Calculated properties

trigonal FePtNi [P3m1] by optB86b-vdW -> density of states within about 0.2 eV of the Fermi level 0.895 states/eV per atom, mean Fermi velocity 3.898 10⁵ m/s, spin polarisation near the Fermi level -58.84 %, largest spin moment on one atom 2.785 μB
CoPdSbAs [Pmm2] by DFT-r2SCAN (remark: doubtful: two programs disagree under PBEsol) -> density of states within about 0.2 eV of the Fermi level 0.563 states/eV per atom